Within DFT (r2SCAN), the (100) surface of HfMoAl (space group Amm2) (remark: on the MoAl2 side of (100), next to Mo) is found to have a r²SCAN barrier height ΔE‡ for dissociating adsorbed CH4 of 0.78 eV, a dissociative adsorption barrier of gas-phase CH4 (r2SCAN) of 0.639 eV and a r2SCAN saddle-point energy for CH4 dissociation of 0.64 eV.

Rb2MgBr4 (space group I4/mmm) was studied in r2SCAN+rVV10, where its magnetization M equals 0.00 μB per atom.